{"compound": "cubic In2O3", "system": "Li interstitial, net charge +1 e", "method": "r2SCAN", "on-site force constant of Li along the softest direction [eV/Å²]": 4.0, "intermediate principal value of the onsite force-constant tensor Φii of the lithium atom [eV/Å²]": 8.1, "on-site force constant of Li along the stiffest direction [eV/Å²]": 10.1}
{"compound": "alpha-Al2O3", "system": "Li interstitial, net charge +1 e", "method": "PBEsol", "on-site force constant of Li along the softest direction [eV/Å²]": 5.4, "intermediate principal value of the onsite force-constant tensor Φii of the lithium atom [eV/Å²]": 5.4, "on-site force constant of Li along the stiffest direction [eV/Å²]": 16.8}